Task: estimate the r2SCAN+SOC result for the (100) surface plane of Ir3RhIn4 in I4/mmm (11.4 Å film).
Answer: E_vac − E_F 4.77 eV

Task: estimate the MS0 result for the (001) surface plane of Ca2ScO3 in Immm (4.9 Å film).
Answer: E_vac − E_F 3.14 eV

Task: estimate the HSE03 result for a (100) film of PdAgF4 (about 11 Å thick ({110} on the underlying tetragonal axes), with Br for the outermost F).
Answer: E_vac − E_F 5.79 eV

Q: What does vdW-DF-C09 give for the (010) surface of BaPtZn3 in Cmc21 (12.0 Å film)?
A: The E_vac − E_F is 1.73 eV.

Task: estimate the PBEsol result for a thin (111)-oriented layer of TiAl3 (about 9 Å thick, with Ir for the outermost Al).
Answer: E_vac − E_F 4.55 eV

Q: What does r2SCAN give for the (100) surface plane of Mo3CoNi2Si3 in Imm2 (7.4 Å film)?
A: The E_vac − E_F is 4.81 eV.

Task: estimate the HSE06 result for the (010) surface plane of GdRu2B2 in Fddd (8.9 Å film).
Answer: E_vac − E_F 4.03 eV

Q: What does r2SCAN give for the (010) surface of TaRu in Cmmm (10.1 Å film)?
A: The E_vac − E_F is 4.05 eV.

Q: What does PBEsol give for the (10-10) surface plane of AuBi in P6_3/mmc (4.0 Å film) (remark: doubtful)?
A: The E_vac − E_F is 3.66 eV.

Q: What does HSE06 give for the (11-20) surface of La3Bi2Te in P-3m1 (9.2 Å film)?
A: The E_vac − E_F is 3.16 eV.

Task: estimate the PBEsol result for the (101) surface plane of V8W in I4/mmm (5.7 Å film).
Answer: E_vac − E_F 3.92 eV

Task: estimate the rev-vdW-DF2 result for a thin (010)-oriented layer of TiIr (about 8 Å thick ({110} on the underlying tetragonal axes)).
Answer: E_vac − E_F 4.58 eV

Task: estimate the mTASK result for the (100) surface plane of LaIrZn in Pnma (10.6 Å film).
Answer: E_vac − E_F 3.37 eV

Task: estimate the PBEsol result for the (10-10) surface plane of MgAu2Ga in P6_3/mmc (7.6 Å film).
Answer: E_vac − E_F 4.43 eV

Task: estimate the r2SCAN result for a thin (110)-oriented layer of Pt3Pd2 (about 8 Å thick ({100} on the underlying cubic axes), with Au for the outermost Pd).
Answer: E_vac − E_F 5.56 eV

Q: What does PBEsol give for the (101) surface of BaLa4 in I4/mmm (3.7 Å film)?
A: The E_vac − E_F is 2.92 eV.

Task: estimate the HSE06 result for the (100) surface of TiVW in P4/nmm (10.8 Å film).
Answer: E_vac − E_F 3.76 eV

Task: estimate the HSE06 result for a thin (110)-oriented layer of LiNi2Si (about 10 Å thick).
Answer: E_vac − E_F 3.99 eV

Task: estimate the HSE06 result for the (110) surface of Y3Au2Zn in P4/mmm (12.6 Å film).
Answer: E_vac − E_F 3.44 eV

Task: estimate the PBEsol result for the (10-10) surface plane of MgHfAs2 in R-3m (6.6 Å film).
Answer: E_vac − E_F 4.76 eV

Task: estimate the PBEsol result for the (100) surface plane of TiW2NbO8 in Cmmm (10.1 Å film).
Answer: E_vac − E_F 4.22 eV

Task: estimate the PBEsol+D3(BJ) result for the (11-20) surface plane of ordered Ba0.5Sr0.5Au2 in P6/mmm (7.1 Å film).
Answer: E_vac − E_F 3.33 eV

Task: estimate the BEEF-vdW result for the (110) surface plane of FePdAl2 in P4/mmm (8.3 Å film).
Answer: E_vac − E_F 4.97 eV

Q: What does r2SCAN give for the (11-20) surface of AgCu3Ni2Sn2 in R-3m (8.6 Å film)?
A: The E_vac − E_F is 4.54 eV.